Sc₅IrZn₄ (P4/mmm, No. 123) | BEEF-vdW | density of states within about 0.2 eV of the Fermi level 0.850 states/eV per atom
CaAuIn₂ (Cmcm, No. 63) | r2SCAN meta-GGA (remark: doubtful) | density of states within about 0.2 eV of the Fermi level 0.308 states/eV per atom
(010)-oriented TiV₂C₂ surface (Immm, No. 71), 6.0 Å film | MS-PBEl | density of states within about 0.2 eV of the Fermi level 0.664 states/eV per atom
dinickel silicide (Pmmn, No. 59) | DFT (PBEsol) | density of states within about 0.2 eV of the Fermi level 0.413 states/eV per atom
(100)-oriented PtAu₃ surface (I4/mmm, No. 139), 4.1 Å film | DFT (PBEsol) | density of states within about 0.2 eV of the Fermi level 0.569 states/eV per atom
(001)-oriented Au₃In surface (Pmmn, No. 59), 15.4 Å film | DFT (PBEsol) | density of states within about 0.2 eV of the Fermi level 0.294 states/eV per atom
(100)-oriented praseodymium oxytelluride surface (I4/mmm, No. 139), 5.9 Å film | PBEsol+SOC | density of states within about 0.2 eV of the Fermi level 2.469 states/eV per atom | largest spin moment on one atom 1.898 μB | largest orbital moment on one atom, in size 1.598 μB
RbPdF₆ (R3̄m, No. 166) | r2SCAN+rVV10 | density of states within about 0.2 eV of the Fermi level 1.251 states/eV per atom
(110)-oriented CaZn surface (Pm3̄m, No. 221), 10.2 Å film | r2SCAN meta-GGA | density of states within about 0.2 eV of the Fermi level 0.787 states/eV per atom
(001)-oriented ZrNiSi₂ surface (Cmcm, No. 63), 5.7 Å film | DFT (PBEsol) | density of states within about 0.2 eV of the Fermi level 0.660 states/eV per atom
(110)-oriented MgAu₂Bi surface (P4/mmm, No. 123), 4.8 Å film | DFT (PBEsol) | density of states within about 0.2 eV of the Fermi level 0.458 states/eV per atom
In₆GaBi₂, film with its surfaces parallel to the (001) planes, about 8 Å thick (on the ordered crystal's own axes), with Mg for the outermost In | r2SCAN meta-GGA | density of states within about 0.2 eV of the Fermi level 0.440 states/eV per atom
Au3In3Sb (R-3), (10-11) surface, 13.2 Å film | HSEsol | density of states within about 0.2 eV of the Fermi level 0.301 states/eV per atom
(010)-oriented MgPt₂Si₂ surface (C2/m, No. 12), 3.4 Å film | EV93 | density of states within about 0.2 eV of the Fermi level 0.586 states/eV per atom
(112̄0)-oriented Ag₄CuIn₃ surface (P3m1, No. 156), 7.7 Å film | DFT (PBEsol) (remark: doubtful) | density of states within about 0.2 eV of the Fermi level 0.373 states/eV per atom
Pd2NiAu (R-3m) | r2SCAN meta-GGA | density of states within about 0.2 eV of the Fermi level 0.566 states/eV per atom | mean Fermi velocity 5.277 10⁵ m/s | spin polarisation near the Fermi level -49.20 % | largest spin moment on one atom 1.159 μB